First-principles data

formula & symmetry & method & remark & energy of mixing ΔE$_{mix}$ (reference states: CuZr and CuZn, both in space group Pm$\bar{3}$m) [meV/atom] \\
\hline
Cu$_3$Zr$_2$Zn & P$\bar{3}$m1 & PBE & doubtful: it includes the strain energy of another functional's geometry & -58.32 \\